When a Zn atom (bonded to 4 O at 1.89 to 2.09 Å) in amorphous In-Ga-Zn-O (In:Ga:Zn = 3:1:2) (defect-free, quenched sample 1) is calculated with r²SCAN with semicore states (remark: such values missed their lab check; a learned potential made the glass), the ⁶⁷Zn NQCC (C_Q) is 29.5 MHz.

When the recoil ejection of GeH2 from the surface of Si0.5Ge0.5(100)-(2×1):H surface (initially one H per dimer atom) with HF added at a coverage of 1.6 nm⁻² (kick along the outward normal to the group GeH2 as a whole, which has 1 Ge-Ge and 1 Ge-Si bonds to the surface and whose Ge lies 1.34 Å below the highest atom, 1.22 nm² cell at 0 K) is calculated with r²SCAN (remark: Bader's method divides the host's own bonds unreliably), the net Bader charge of the kicked germanium atom prior to recoil is 0.47 e, the avg. Bader charge (bonded Ge neighbors, pre-kick) is -0.12 e and the avg. Bader charge (bonded Si neighbors, pre-kick) is 0.09 e.

When the reaction HI* + O* → OH* + I* on Cu(111) is calculated with r²SCAN+rVV10//rev-vdW-DF2 (remark: not checked against measurements), the ΔE_rxn (species adsorbed separately) is -2.44 eV.

When a Zn atom (bonded to 4 O; 2.80 Å from the defect) at an O vacancy (charge 0; the missing O was bonded to 2 In and 1 Zn; nearest metals In at 2.1 Å, In at 2.2 Å, Zn at 2.5 Å, Zn at 2.8 Å and Zn at 3.6 Å) in low-density non-crystalline InGaZnO4 (mass density 4.75 g/cm³) is calculated with r²SCAN (remark: not checked against measurements; a learned potential made the glass; with the core hole its sign may differ), the initial-state Zn 1s core-level shift (CLS) from the mean Zn binding energy in the defect-free film is 0.32 eV and the ΔE_B(Zn 1s, initial state) with respect to the same site in the defect-free cell is -0.33 eV.